First-principles data

ZrB<sub>2</sub> (zirconium diboride) (P6/mmm, hexagonal), O bound to the B vacancy, O coordinated by 1 B, vacancy formation energy included, O from H<sub>2</sub>O releasing H<sub>2</sub>, removed B referenced to elemental B | DFT-r2SCAN (remark: not checked against measurements) | heat of solution without zero-point correction 3.89 eV | solution energy E<sub>sol</sub> including zero-point energy 3.68 eV
β-silicon nitride, complex formed by Mg on the Si site and a Si-on-N antisite (Mg<sub>Si</sub>–Si<sub>N</sub>), N site type: 3 × Si at mean 1.74 Å, spin polarization 0 μB at q = -1 and 1 μB at q = -2, metastable minimum used for q = -1 | DD-r²SCAN (remark: such values missed their lab check) | E<sub>em</sub> for electron capture at q = -1 (vertical, if radiative) 1.03 eV | vertical photoionisation energy for electron release from charge state -2 3.77 eV | vertical emission energy for radiative hole capture at charge state -2 3.18 eV | Franck-Condon photoionization energy for hole release from charge -1 5.92 eV
TiC (Fm-3m), dissolved Be, rich limits set by the pure elements or spontaneous vacancies, ignoring other compounds | RPBE on r²SCAN geometries (remark: not checked against measurements) | equilibrium E<sub>a</sub> for interstitial diffusion from the ground-state site, Ti-rich 2.08 eV | equilibrium E<sub>a</sub> for interstitial diffusion from the ground-state site, C-rich 1.94 eV
amorphous In-Ga-Zn oxide (In:Ga:Zn = 1:4:1), O atom (bonded to 1 In and 2 Ga; 2.95 Å from the defect) at an O vacancy (charge 0; the missing O was bonded to 3 Ga; nearest metals Ga at 1.2 Å, Ga at 1.7 Å, Ga at 3.0 Å, Zn at 3.1 Å and Ga at 3.5 Å) | DFT-r2SCAN (remark: not checked against measurements; a learned potential made the glass; with the core hole its sign may differ) | initial-state ΔBE(O 1s) vs. the O mean in the defect-free film -0.36 eV | defect-induced initial-state shift in the O 1s binding energy of the same atom -0.08 eV
FE PbZr<sub>0.5</sub>Ti<sub>0.5</sub>O<sub>3</sub> (tetragonal, P4mm, (001) orientation) between the Co-terminated faces of two CoAl(001) electrodes shorted together, 17 cation planes thick, ending in PbO, ordered alloy, CsCl-type CoAl strained to fit the film, abrupt single-domain model | spin-polarized r²SCAN+rVV10 on geometries relaxed without spin (remark: the same calculation in r2SCAN+rVV10 missed its lab check; sensitive to spin; includes any change in the interface's bonding) | electron barrier change ΔΦ<sub>n</sub> upon polarization switching (away from the electrode minus toward it) 0.25 eV
surface step AlH(CH<sub>3</sub>)<sub>2</sub>Cl* + Cu* → Al(CH<sub>3</sub>)<sub>2</sub>Cl* + CuH* on the Al/Cu-terminated (101) surface of θ-CuAl<sub>2</sub> | harmonic transition-state theory on RPBE//rev-vdW-DF2 (remark: a bond is so stretched that an adsorbate may be little more than its pieces; the saddle has no imaginary mode on a rigid slab) | lg(k<sub>f</sub>/s⁻¹) at 200 °C, site-normalised, unit coverages 8.6 | lg(k<sub>f</sub>/s⁻¹) at 300 °C, site-normalised, unit coverages 9.3 | lg(k<sub>f</sub>/s⁻¹) at 400 °C, site-normalised, unit coverages 9.8
IrAl (Pm-3m, cubic), self-supporting film (orientation (111), thickness 0.43 nm), 5 atomic layers, Al-terminated on both sides, T = 300 K, transport along [1-21] | PBEsol + non-self-consistent spin-orbit coupling on rescaled r²SCAN geometries (remark: not checked against measurements) | ballistic conductance per width G/W at +0.2 eV relative to the Fermi level 1.83 G₀/nm
reaction Ti(C6H6)2* → Ti(cyclo[CCHCHCHCHCH])(C6H6)* + H* on Si-terminated C54-TiSi2(111) precovered with 8.8 Si per nm², simulation cell of 1.82 nm² in the surface plane | harmonic transition-state theory on optB88-vdW//rev-vdW-DF2 (remark: the same calculation in rev-vdW-DF2 missed its lab check on clean surfaces' barriers; the search may have missed a lower arrangement of the layer; may be too fast, as any rise to the separated fragments isn't counted) | decadic logarithm of the forward rate coefficient in s⁻¹ at 200 °C 1.1 | decadic logarithm of the forward rate coefficient in s⁻¹ at 300 °C 3.2 | decadic logarithm of the forward rate coefficient in s⁻¹ at 400 °C 4.6 | reactive sticking coefficient at 300 °C (log10) 0.0